{"formula": "Ca3Pd4In2", "sg": "#12", "xc": "r²SCAN", "unscreened plasma energy of the conduction electrons [eV]": 5.02, "minimum principal-axis bare plasma energy ħω_p,min [eV]": 3.63, "first (lowest) plasmon energy [eV]": 10.34, "Q_LSP (−ε′/ε″) at 633 nm": 0.66, "α_s (opaque sample) [%]": 35, "visible light transmission (VLT) through a 10 nm film [%]": 47}